Computed values

A Ga atom (bonded to 4 O; 3.88 Å from the defect) at an O vacancy (charge +2; the missing O was bonded to 1 In and 2 Zn; nearest metals Zn at 1.9 Å, Zn at 2.3 Å, In at 2.4 Å, Zn at 3.3 Å and In at 3.3 Å) in amorphous InGaZnO4 (cooled at 270 K/ps) was studied in r²SCAN (remark: such values missed their lab check; a learned potential made the glass), where its C_Q (e²qQ/h) of ⁷¹Ga equals 19.9 MHz and its electric field gradient asymmetry parameter equals 0.45.